Al1 Ba1 In1 (space group #12) by DFT-r2SCAN → magnitude of e²qQ/h at the In site 48.5 MHz, highest NQR transition frequency for In 7.62 MHz, electric field gradient Vzz at Al -0.71 ×10²¹ V/m², ηQ(Al) 0.42, magnitude of e²qQ/h at the Al site 2.51 MHz, highest NQR transition frequency for Al 0.730 MHz
Ca2 Sb1 Zn1 (space group #38) by r²SCAN+rVV10 → V/N 27.5 Å³/atom
Au2 Y1 Zn4 (space group #136) by DFT-r2SCAN (remark: metallic, and in good metals electrons carry most of the heat) → Pugh ratio (K/G) 6.17, longitudinal speed of sound 3.52 km/s, shear sound velocity 1.29 km/s, average sound velocity 1.46 km/s, Debye temperature 167 K, amorphous limit of the lattice thermal conductivity 0.50 W/(m·K)
Ba1 Bi2 Ga2 (space group #139) by r²SCAN+rVV10 → ρ × λ (worst axis) 355 ×10⁻¹⁶ Ω m²
Li1 P2 Y1 Zn1 (space group #156) by DFT-HSE06 → theoretical Eg^dir 2.17 eV, theoretical energy gap including spin-orbit interaction 1.04 eV
Ba6 In1 Sn2 (space group #71) by DFT-r2SCAN → V/N 46.8 Å³/atom
Nb1 Sb2 Ti5 (space group #115) by DFT-r2SCAN → DOS at the Fermi level 0.63 per eV per atom
Mo4 Nb5 V2 (space group #12) by DFT-r2SCAN → 11 component of the elastic stiffness tensor in Voigt notation 305 GPa, 12 component of the elastic stiffness tensor in Voigt notation 141 GPa, 13 component of the elastic stiffness tensor in Voigt notation 155 GPa, 22 component of the elastic stiffness tensor in Voigt notation 346 GPa, 23 component of the elastic stiffness tensor in Voigt notation 146 GPa, 33 component of the elastic stiffness tensor in Voigt notation 333 GPa
C4H16Cl6N2Ti (space group #58) by r²SCAN+rVV10 → C 2p electron count per atom (filled states) 3.1, occupied C 2p band center relative to the valence band maximum -4.44 eV, Cl 3p electron count per atom (filled states) 5.5, occupied Cl 3p band center relative to the valence band maximum -1.33 eV
Ti1 Zr5 (space group #189) by DFT-r2SCAN → electric field gradient Vzz at Ti 0.27 ×10²¹ V/m², ηQ(Ti) 0.00, magnitude of e²qQ/h at the Ti site 1.63 MHz, highest NQR transition frequency for Ti 0.350 MHz
Mo1 Nb3 Te8 (space group #6) by r²SCAN+rVV10 → Mo spin moment magnitude (with SOC) 0.35 μ_B
C14H12MnNO3 (space group #2) by r²SCAN+rVV10 → effective mass of electrons at an angle of 2° to the crystallographic a axis 11 m_0, conduction-band effective mass at 10° to the b direction 27 m_0
Cu2UO2(AsO4)2 (space group C2/m) by r²SCAN+U → mean Bader atomic volume of copper 10.3 Å3, mean Bader atomic volume of uranium 14.9 Å3, mean Bader atomic volume of arsenic 7.9 Å3, mean Bader atomic volume of oxygen 15.8 Å3
K2Ti8O17 (space group C2/m) by DFT-r2SCAN → K 3p electron count per atom (filled states) 6.0, occupied K 3p band center relative to the valence band maximum -11.01 eV, Ti 3d electron count per atom (filled states) 2.0, occupied Ti 3d band center relative to the valence band maximum -2.89 eV, O 2p electron count per atom (filled states) 4.9, occupied O 2p band center relative to the valence band maximum -2.11 eV
F3 Fe2 O1 (space group #63) by DFT-HSE06 → largest sphere-integrated Fe moment magnitude 4.01 μ_B, largest sphere-integrated O moment magnitude 0.21 μ_B
Cu1 Pd6 Sb2 (space group #12) by DFT-r2SCAN → V/N 15.9 Å³/atom